Computed values

## intermetallic La3Pt2Zn4 (#12)
DFT (r2SCAN) results
shear modulus: 17.7 GPa
Young's modulus: 49.3 GPa
Poisson ratio: 0.39
density: 8.79 g/cm³
hydrostatic bulk modulus: 69.3 GPa
universal anisotropy index: 0.42

## scandium hafnium silicide ScHf5Si4 (#83)
DFT (r2SCAN) results
shear modulus: 101 GPa
Young's modulus: 244 GPa
Poisson ratio: 0.21
density: 9.64 g/cm³
hydrostatic bulk modulus: 140 GPa
universal anisotropy index: 0.29

## Zr4GeN2 (Cmcm)
DFT (r2SCAN) results
shear modulus: 95.8 GPa
Young's modulus: 245 GPa
Poisson ratio: 0.28
density: 7.09 g/cm³
hydrostatic bulk modulus: 182 GPa
universal anisotropy index: 0.31

## CaSeO3 (#14)
r2SCAN+rVV10 results
shear modulus: 15.3 GPa
Young's modulus: 39.2 GPa
Poisson ratio: 0.28
density: 3.42 g/cm³
hydrostatic bulk modulus: 23.1 GPa
universal anisotropy index: 2.5